{"formula": "GaInLi2S4", "sg": "I-4, tetragonal", "xc": "DFT (r2SCAN)", "volume [Å³/atom]": 21}
{"formula": "GaIn2Sb3", "sg": "I-4m2, tetragonal", "xc": "DFT (PBEsol)", "volume [Å³/atom]": 33}